Calculated properties

At the r2SCAN+rVV10 level, the reaction C4H12NSi* + NH3 → C4H14N2Si + H* at a full inhibitor layer of bis(dimethylamino)dimethylsilane (bound by SiMe2(NMe2)2 + H* → SiC4H12N* + C2H7N; 2.1 per nm²) on amorphous SiO2 with 4.1 OH per nm² (1.45 nm² cell) (remark: one patch of a glass that a learned potential made; the slab has a lower form) shows a d_TS(Si–N) of the bond formed in the reaction of 1.93 Å, a d_TS(H–O) of the bond formed in the reaction of 1.96 Å, a N–H separation at the saddle point for the bond that breaks of 1.02 Å, a Si–O separation at the saddle point for the bond that breaks of 2.26 Å, a lower bound on the magnitude of the imaginary vibrational frequency at the transition state of 101 cm-1 and a zero-point energy of the transition state less that of the separated reactants of 0.14 eV. According to r2SCAN+rVV10, the reaction SiMe2Cl2 → SiC2H6Cl* + Cl* (SiMe2Cl2 = dichlorodimethylsilane) on a-Si3N4 with 4.3 NH2/nm² and 4.3 NH/nm² (lateral cell area: 1.16 nm²) (remark: one patch of a glass that a learned potential made; the slab has a lower form) has a d_TS(Si–N) of the bond formed in the reaction of 2.12 Å, a Si–Cl separation at the saddle point for the bond that breaks of 2.21 Å and a lower bound on the magnitude of the imaginary vibrational frequency at the transition state of 66 cm-1. According to r2SCAN+rVV10, the reaction Si-H* + SiMe3(NMe2) → Si-NMe2* + SiHMe3 (SiMe3(NMe2) = (dimethylamino)trimethylsilane) on H-terminated Si(110) (one H per top-layer Si atom) (lateral cell area: 1.25 nm²) has a d_TS(Si–N) of the bond formed in the reaction of 1.91 Å, a d_TS(Si–H) of the bond formed in the reaction of 1.67 Å, a Si–H separation at the saddle point for the bond that breaks of 1.99 Å and a lower bound on the magnitude of the imaginary vibrational frequency at the transition state of 185 cm-1.